| Formula | Symmetry | System | Method | Result |
|---|---|---|---|---|
| Zr$_{4}$CN$_{2}$ | No. 139 | +3% uniaxial strain along [110] | LDA | D(E) averaged from about 0.2 eV below to about 0.2 eV above E$_{F}$ 0.517 states/eV per atom; E$_{strain}$ 9.532 meV per atom; applied uniaxial stress (σ > 0 for tension) 7.455 GPa |
| ScZrH$_{4}$ | No. 166 | - | WC | D(E) averaged from about 0.2 eV below to about 0.2 eV above E$_{F}$ 0.253 states/eV per atom |
| Au$_{2}$AgSn | No. 187 | +1.6% biaxial strain in the (0001) plane, other dimensions held | r2SCAN | D(E) averaged from about 0.2 eV below to about 0.2 eV above E$_{F}$ 0.509 states/eV per atom; avg. Fermi velocity v$_{F}$ 7.573 10⁵ m/s; E$_{strain}$ 5.893 meV per atom; mean biaxial stress (tension positive) 2.640 GPa |
| LaPt$_{5}$ | No. 191 | - | r2SCAN | D(E) averaged from about 0.2 eV below to about 0.2 eV above E$_{F}$ 0.674 states/eV per atom |